Ca4N2S [Pnma, no. 62], carriers: holes by HSE06 => hole mass in HSE06, in the lightest direction 0.75 mₑ, hole mass in HSE06, in the heaviest direction 5.63 mₑ, assured density-of-states mass of the holes in HSE06 2.33 mₑ, complexity factor of the holes in HSE06 1.5, assured complexity factor of the holes in HSE06 1.5, least vertical distance from the holes' band to the next, near its edge, in HSE06 0.00 eV